orthorhombic Hf0.5Zr0.5O2(100)/amorphous SiO2 stack, O atom (bonded to 2 Hf at 2.06 to 2.59 Å and 2 Zr at 2.07 to 2.15 Å; 2.8 Å from the defect's centre; 2.9 Å into the orthorhombic Hf0.5Zr0.5O2 from the interface) at an O vacancy (charge +1; spin moment 1 μB; 4.5 Å into the orthorhombic Hf0.5Zr0.5O2 from the interface) in a stack by hybrid DFT (HSE06) (remark: one small model of the interface; the alloy is an ordered stand-in) -> ground-state IAO charge of O -0.77 e
(001) silicon with HfO2 over an interlayer of SiO2, O atom (bonded to 3 Hf at 2.04 to 2.18 Å; 2.2 Å from the defect's centre; 2.9 Å into the amorphous HfO2 from the SiO2/HfO2 interface nearest the channel's upper face) at an O vacancy (charge +2; 1.1 Å into the amorphous HfO2 from the SiO2/HfO2 interface nearest the channel's upper face) in a stack by hybrid DFT (HSE06) (remark: one small model of the interface; includes a wider rearrangement of the stack) -> ground-state IAO charge of O -0.77 e
amorphous Al2O3 on amorphous SiO2, O atom (bonded to 1 Si at 1.69 Å and 2 Al at 1.85 to 1.94 Å; 4.7 Å from the defect's centre; 0.8 Å into the amorphous Al2O3 from the interface) at an O vacancy (charge +1; spin moment 1 μB; 2.6 Å into the amorphous Al2O3 from the interface) in a stack by hybrid DFT (HSE06) (remark: one small model of the interface) -> ground-state IAO charge of O -0.87 e
GeO2/Ge(001) interface, O atom (bonded to 2 Ge at 1.76 Å with an angle of 136°; 3.5 Å from the defect's centre; 0.9 Å into the amorphous GeO2 from the interface) at a Ge dangling bond (backed by three Ge) (charge 0; spin moment 1 μB; 1.5 Å into the Ge from the interface) in a stack by hybrid DFT (HSE06) (remark: one small model of the interface) -> ground-state IAO charge of O -0.83 e
amorphous HfO2 on amorphous InGaZn4O7, O atom (bonded to 1 Si at 1.70 Å, 1 Ga at 1.99 Å and 1 In at 2.14 Å; bonded to the added Si; 3.3 Å into the amorphous InGaZn4O7 from the interface) at Si on Zn's site with added H (charge +3; 3.7 Å into the amorphous InGaZn4O7 from the interface) in a stack by hybrid DFT (HSE06) (remark: one small model of the interface; includes a wider rearrangement of the stack) -> ground-state IAO charge of O -0.86 e
amorphous ZrO2 on amorphous Al2O3, O atom (bonded to 3 Zr at 2.07 to 2.24 Å; 2.3 Å from the defect's centre; 4.7 Å into the amorphous ZrO2 from the other interface) at an O vacancy (charge +2; 5.5 Å into the amorphous ZrO2 from the interface) in a stack by hybrid DFT (HSE06) (remark: one small model of the interface; includes a wider rearrangement of the stack) -> ground-state IAO charge of O -0.84 e